formula	space group	case	method	remark	result
tetragonal ordered Ta<sub>2</sub>Mo<sub>0.5</sub>W<sub>0.5</sub>Co	No. 123	+0.75% biaxial strain in the (110) plane	CHGNet 0.3.0 (machine-learned potential)	-	strain energy E<sub>s</sub> 0.648 meV/atom; mean in-plane stress (negative in compression) 0.838 GPa
orthorhombic Ba<sub>3</sub>Ti<sub>2</sub>ZrO<sub>9</sub>	No. 65	-0.8% biaxial strain in the (001) plane	GGA-PBE	-	strain energy E<sub>s</sub> 1.966 meV/atom; mean in-plane stress (negative in compression) -2.649 GPa
monoclinic ordered Hg<sub>0.2</sub>Zn<sub>0.8</sub>S<sub>0.6</sub>Se<sub>0.4</sub>	No. 8	+2% biaxial strain in the (0001) plane, other dimensions held	PET-MAD-S 1.6 (machine-learned potential)	-	strain energy E<sub>s</sub> 7.691 meV/atom; mean in-plane stress (negative in compression) 2.675 GPa
trigonal AgInAsCl	No. 156	+2% biaxial strain in the (0001) plane, other dimensions held	PET-MAD-S 1.6 (machine-learned potential)	-	strain energy E<sub>s</sub> 6.815 meV/atom; mean in-plane stress (negative in compression) 1.862 GPa
orthorhombic K<sub>2</sub>BiSbF<sub>12</sub>	No. 65	-1.5% uniaxial strain along [100]	PBE+D3(BJ)	-	strain energy E<sub>s</sub> 0.322 meV/atom; σ (uniaxial, tension positive) -0.411 GPa
3R-WS<sub>2</sub>	No. 160	-1.5% biaxial strain in the (0001) plane	PET-OMat-S+D3(BJ) (machine-learned potential)	-	strain energy E<sub>s</sub> 7.253 meV/atom; mean in-plane stress (negative in compression) -4.434 GPa
orthorhombic TiAlNb<sub>5</sub>Ru<sub>7</sub>	No. 38	+1% uniaxial strain along [010]	PET-OMAD-S (machine-learned potential)	-	strain energy E<sub>s</sub> 1.003 meV/atom; σ (uniaxial, tension positive) 2.129 GPa
InAlSb2	R3m	+6.75% shear strain between [11-20] and [0001]	PET-OMat-S (machine-learned potential)	-	strain energy E<sub>s</sub> 9.230 meV/atom; shear stress component 1.325 GPa
NbRuCoAl	P4mm	-2.4% biaxial strain in the (001) plane	GGA-PBE	doubtful	strain energy E<sub>s</sub> 15.75 meV/atom
NbAsO5	P4/nmm	+2% uniaxial strain along [110], other dimensions held	GGA-PBE	-	strain energy E<sub>s</sub> 2.795 meV/atom; σ (uniaxial, tension positive) 3.709 GPa
tetragonal Ni<sub>2</sub>PCl	No. 115	+3% biaxial strain in the (001) plane, other dimensions held	WC	-	strain energy E<sub>s</sub> 16.24 meV/atom; mean in-plane stress (negative in compression) 5.442 GPa
orthorhombic ordered GaP<sub>0.4</sub>As<sub>0.6</sub>	No. 44	-1% uniaxial strain along [010]	GGA-PBEsol	-	strain energy E<sub>s</sub> 0.887 meV/atom; σ (uniaxial, tension positive) -1.235 GPa
tetragonal Ba<sub>2</sub>TiSnO<sub>6</sub>	No. 123	+0.5% biaxial strain in the (001) plane	rigid-ion Morse (force field)	-	strain energy E<sub>s</sub> 0.522 meV/atom; mean in-plane stress (negative in compression) 1.239 GPa
monoclinic In<sub>2</sub>Ga<sub>2</sub>N<sub>3</sub>As	No. 6	+0.75% uniaxial strain along [100]	PET-OMAD-S (machine-learned potential)	-	strain energy E<sub>s</sub> 0.480 meV/atom; σ (uniaxial, tension positive) 1.283 GPa
tetragonal ordered BaZr<sub>0.5</sub>Ti<sub>0.5</sub>O<sub>3</sub>	No. 123	+1% uniaxial strain along [110]	rigid-ion Morse (force field)	-	strain energy E<sub>s</sub> 1.045 meV/atom; σ (uniaxial, tension positive) 2.410 GPa
trigonal Al<sub>3</sub>PAs<sub>2</sub>	No. 156	-3% uniaxial strain along [11-20]	GFN1-xTB (tight binding)	-	strain energy E<sub>s</sub> 5.687 meV/atom; σ (uniaxial, tension positive) -2.901 GPa
rhombohedral ordered In<sub>0.6</sub>Al<sub>0.4</sub>P	No. 160	+2.4% uniaxial strain along [0001]	MACE-MPA-0 (machine-learned potential)	-	strain energy E<sub>s</sub> 5.057 meV/atom; σ (uniaxial, tension positive) 2.797 GPa
hexagonal ScRu<sub>2</sub>	No. 194	+1.5% biaxial strain in the (10-10) plane	PET-OMat-S (machine-learned potential)	-	strain energy E<sub>s</sub> 4.730 meV/atom; mean in-plane stress (negative in compression) 2.997 GPa
trigonal ordered CuGa<sub>0.5</sub>Al<sub>0.5</sub>O<sub>2</sub>	No. 164	+2% uniaxial strain along [0001]	GGA-PBEsol	-	strain energy E<sub>s</sub> 5.938 meV/atom; σ (uniaxial, tension positive) 9.272 GPa
TiO<sub>2</sub>(B)	No. 12	+1.6% biaxial strain in the (001) plane	Buckingham (force field)	-	strain energy E<sub>s</sub> 6.928 meV/atom; mean in-plane stress (negative in compression) 5.612 GPa
monoclinic Li<sub>4</sub>ScNbN<sub>4</sub>	No. 10	-2% uniaxial strain along [100]	PET-MAD-S 1.6 (machine-learned potential)	-	strain energy E<sub>s</sub> 2.397 meV/atom; σ (uniaxial, tension positive) -4.176 GPa
orthorhombic Ag<sub>2</sub>CuSn	No. 31	-3.6% biaxial strain in the (001) plane	PET-MAD-S 1.6 (machine-learned potential)	-	strain energy E<sub>s</sub> 12.34 meV/atom; mean in-plane stress (negative in compression) -2.855 GPa
tetragonal In<sub>3</sub>AsSb<sub>2</sub>	No. 119	-0.75% biaxial strain in the (100) plane	GGA-PBEsol	-	strain energy E<sub>s</sub> 0.968 meV/atom; mean in-plane stress (negative in compression) -0.650 GPa
rhombohedral ordered AlP<sub>0.5</sub>As<sub>0.5</sub>	No. 160	+2.4% biaxial strain in the (0001) plane	PBE+D3(BJ)	-	strain energy E<sub>s</sub> 13.22 meV/atom; mean in-plane stress (negative in compression) 3.954 GPa
FeSe	-	2D slab, -2% uniaxial strain along a shortest lattice vector	MACE-MPA-0 (machine-learned potential)	-	strain energy E<sub>s</sub> 0.978 meV/atom; σ<sub>2D</sub> (uniaxial, tensile positive) -0.463 N/m
BN	-	sheet, +2.25% biaxial strain in its plane	GFN1-xTB (tight binding)	-	strain energy E<sub>s</sub> 29.49 meV/atom; average in-plane stress σ<sub>2D</sub> (+ tensile, − compressive) 7.321 N/m
orthorhombic Co<sub>2</sub>Ni<sub>3</sub>Si<sub>10</sub>	No. 71	+1.5% uniaxial strain along [100]	r²SCAN	-	strain energy E<sub>s</sub> 2.019 meV/atom; σ (uniaxial, tension positive) 3.466 GPa
Hf4TiSe10	-	sheet, -1% biaxial strain in its plane	GGA-PBEsol	-	strain energy E<sub>s</sub> 2.134 meV/atom; average in-plane stress σ<sub>2D</sub> (+ tensile, − compressive) -0.807 N/m
cubic MgAg<sub>6</sub>Cl<sub>8</sub>	No. 225	+0.8% biaxial strain in the (110) plane	GGA-PBEsol	-	strain energy E<sub>s</sub> 0.301 meV/atom; mean in-plane stress (negative in compression) 0.292 GPa
Bi<sub>2</sub>InSbTe<sub>6</sub>	-	2D slab, +0.5% biaxial strain in its plane	PET-OMat-S (machine-learned potential)	-	strain energy E<sub>s</sub> 0.325 meV/atom; average in-plane stress σ<sub>2D</sub> (+ tensile, − compressive) 0.312 N/m
monoclinic ordered Cd<sub>0.5</sub>Zn<sub>0.5</sub>Se<sub>0.5</sub>Te<sub>0.5</sub>	No. 6	+2% biaxial strain in the (001) plane, other dimensions held	GGA-PBE	doubtful	strain energy E<sub>s</sub> 6.275 meV/atom
monoclinic ordered W<sub>0.5</sub>Mo<sub>0.5</sub>Se<sub>2</sub>	No. 11	+1.2% uniaxial strain along [100]	LDA	-	strain energy E<sub>s</sub> 1.783 meV/atom; σ (uniaxial, tension positive) 2.299 GPa